hexagonal V₂IrC (P6₃/mmc, No. 194), (202̄1) slab; DFT-r2SCAN; surface energy per unit area 2.68 J m-2
RbTl2Sn2 (I4/mmm), (114) surface; r2SCAN+rVV10; surface energy per unit area 0.52 J m-2
monoclinic Ge₃Te₄ (C2/m, No. 12), (100) slab; DFT-r2SCAN; surface energy per unit area 0.04 J m-2
tetragonal SmVO₄ (I4₁/amd, No. 141), (310) slab; DFT-r2SCAN; surface energy per unit area 0.78 J m-2